Crystal & Symmetry & Case & Method & Remark & Defect formation energy [eV] \\
\hline
intermetallic LaRh$_2$Zn$_3$ & P6/mmm, hexagonal & neutral Rh-on-Zn antisite, 36-atom host supercell, chemical potentials taken from the elemental phases & r2SCAN & - & 0.3 \\
magnesium silver fluoride (MgAgF$_4$) & P2$_1$/c, monoclinic & neutral Mg vacancy defect, 24-atom host supercell, chemical potentials taken from the elemental phases & HSE06 & doubtful: it includes the strain energy of another functional's geometry & 9.6 \\